Calculated properties

Task: estimate the B2GP-PLYP-D3(BJ)//ωB97X-D3(BJ) result for electron-impact ion-pair formation from gas-phase Te(SH)<sub>2</sub> yielding Te(SH)⁺ and SH⁻ (remark: not checked against measurements; a ground state's spin is unsure).
Answer: thermodynamic threshold energy at 0 K 8.42 eV

Q: What does r2SCAN+rVV10 give for tetrakis(dimethylamido)hafnium adsorbed on a full inhibitor layer of butylphosphonic acid (bound by BuPO3H2 + OH* → PC4H10O3* + H2O; 4.7 per nm²) on amorphous Ta2O5 with 4.7 OH per nm² (1.27 nm² cell) (remark: one patch of a glass that a learned potential made; the slab has a lower form)?
A: The shortest Hf–H distance between the molecule and an inhibitor (Hf in the molecule, H in the inhibitor) is 3.17 angstrom, the height of the precursor Hf atom above the topmost heavy atom of the undisturbed layer is 2.0 angstrom and the net Bader charge on the adsorbed molecule is 0.03 e.

Task: estimate the r²SCAN result for an O atom (bonded to 1 In and 2 Ga; 2.97 Å from the defect) at an O vacancy holding one H (charge -1; as H on metal; the missing O was bonded to 1 Ga and 2 Zn; nearest metals Ga at 1.8 Å, Zn at 2.1 Å, Zn at 2.6 Å, In at 2.9 Å and Ga at 3.1 Å) in a-InGaZnO<sub>4</sub> (low density, 5.53 g/cc) (remark: not checked against measurements; a learned potential made the glass; the structure isn't a minimum in HSE06; it may ionize in a larger cell; metals trap two of the electrons, and in HSE06 such forms are almost never as stable as charge +1; includes a lasting rearrangement of the glass; without the cell's charged background, about 0.2 eV higher per unit of positive charge; with the core hole its sign may differ).
Answer: initial-state O 1s core-level binding energy shift relative to the O average in the defect-free film 0.47 eV and defect-induced initial-state shift in the O 1s binding energy of the same atom 0.00 eV

Task: estimate the transition-state theory on rev-vdW-DF2//r2SCAN+rVV10 result for the reaction C-H* + RuO4 → C-(RuO4·H)* at a full inhibitor layer of butyltrihydroxysilane (bound by Si(nBu)(OH)3 → SiC4H11O3* + H*; 2.8 per nm²), less one molecule per cell, on methylated a-SiO<sub>2</sub> representing SiOCH, with surface densities of 2.8 nm⁻² for Si-CH<sub>3</sub> and 1.4 nm⁻² for OH (1.45 nm² supercell, gas pressure 10 Pa) (remark: not checked against measurements; one patch of a glass that a learned potential made; the slab may have a lower form; with estimated vibrations).
Answer: Arrhenius E<sub>a</sub> of the reaction from the adsorbed state at 250 °C 1.12 eV, decadic logarithm of the rate coefficient in s⁻¹ for reaction out of the adsorbed state at 250 °C -0.2, log10 of the back-reaction rate constant in s⁻¹ at 250 °C -0.4 and log10 of the reaction probability per impingement at T = 250 °C -10.8

Task: estimate the r²SCAN result for hexagonal wurtzite Al<sub>0.67</sub>Sc<sub>0.33</sub>N with a cation-site Ti fraction of 2.08% and an anion-site C fraction of 2.08% (fully relaxed, single Al<sub>31</sub>Sc<sub>16</sub>TiCN<sub>47</sub> SQS) (remark: the same calculation in r2SCAN+rVV10 missed its lab check).
Answer: high-frequency relative permittivity ε<sub>∞</sub> perpendicular to c 5.10 and ε<sub>∞</sub>,∥ 5.33

Task: estimate the optB88-vdW//rev-vdW-DF2 result for the reaction cyclo[CH(SiCl2)CHCHCHCH]* → cyclo[CH(SiCl)CHCHCHCH]* + Cl* on Si-terminated ZrSi2(021) (axes c < a < b) (remark: not checked against measurements).
Answer: reaction energy with each species adsorbed separately -0.55 eV

Q: What does r2SCAN+rVV10 give for rs-Al<sub>0.75</sub>Sc<sub>0.25</sub>N doped with 4.17 cation% Mg and 4.17 anion% O (fully relaxed, single Al<sub>34</sub>Sc<sub>12</sub>Mg<sub>2</sub>N<sub>46</sub>O<sub>2</sub> SQS) (remark: this method missed its lab check)?
A: The total energy relative to the wurtzite structure is 144.7 meV per formula unit.

Q: What does optB88-vdW//rev-vdW-DF2 give for the CH<sub>2</sub>CH<sub>2</sub>CH<sub>2</sub>CH<sub>2</sub>CH<sub>2</sub>CH<sub>2</sub>CH<sub>2</sub>CH<sub>2</sub> ring adsorbed on Ir(211) (remark: the same calculation in rev-vdW-DF2 missed its lab check)?
A: The adsorption energy E<sub>ads</sub> (negative = bound) is -1.08 eV and the formation energy relative to CH<sub>4</sub>(g) and H<sub>2</sub>(g) is 4.38 eV.

Task: estimate the GGA-PBEsol result for Rh<sub>2</sub>CaB<sub>2</sub> [No. 70] (r²SCAN geometry, a < b < c setting).
Answer: specific Sharvin conductance, (111) plane 0.200 ×10¹⁵ S/m²

Q: What does DFT-LDA give for polar o-Hf<sub>0.5</sub>Zr<sub>0.5</sub>O<sub>2</sub> with 6.25% of the cations replaced by Al and 1.56% of the O sites left vacant as compensation (on a (001) polar-phase template at +2% epitaxial strain, in its own energetically favored orientation, one Hf<sub>15</sub>Zr<sub>15</sub>Al<sub>2</sub>O<sub>63</sub> quasirandom configuration) (remark: not checked against measurements)?
A: The calculated VBM–CBM gap (counting any defect levels) is 3.53 eV.

Task: estimate the r2SCAN+rVV10//rev-vdW-DF2 result for HCl adsorbed on Al-terminated Al3Ta(110) (remark: the same calculation in rev-vdW-DF2 missed its lab check on binding energies).
Answer: Gibbs adsorption energy within the harmonic approximation at 200 °C and 10 Pa 0.67 eV, Gibbs adsorption energy within the harmonic approximation at 300 °C and 10 Pa 0.86 eV and Gibbs adsorption energy within the harmonic approximation at 400 °C and 10 Pa 1.05 eV

Task: estimate the HSE result for Y-site W (WY) in Y<sub>3</sub>Al<sub>5</sub>O<sub>12</sub> garnet (using elemental reference phases for the atomic chemical potentials) (remark: a hybrid suits this metal reservoir poorly; not checked against measurements).
Answer: formation energy (charge -1, Fermi level at VBM) 14.38 eV